DFT results

Q: What does PBEsol on HSE06 geometries give for H_i–Y_Hf in ordered Hf0.5Zr0.5O2 (space group Pc, monoclinic) (polar orthorhombic phase, Hf and Zr in alternate (001) planes, charge +1, spin 1/2, about C1 symmetry, nucleus: Zr with 7 O at 2.06 to 2.24 Å, 2.16 Å from the atom with the most spin) (remark: the isotropic part lacks core polarization)?
A: The axial hyperfine parameter b of ⁹¹Zr (defined by A∥ = a + 2b) is -0.31 MHz.

Task: estimate the r2SCAN on HSE06 geometries result for Ti_Zr–C_O in monoclinic ZrO2 (charge +1, spin 1/2, on the O site with 3 Zr at a mean 2.09 Å, about C1 symmetry, nucleus: Zr with 6 O at 2.04 to 2.28 Å and 1 C at 2.39 Å, 2.39 Å from the atom with the most spin) (remark: hardly checked against measurements for such a metal; this charge is never the stable one; the isotropic part lacks core polarization; in a test radical the isotropic part was over 25% off the all-electron value).
Answer: axial hyperfine parameter b of ⁹¹Zr (defined by A∥ = a + 2b) -2.41 MHz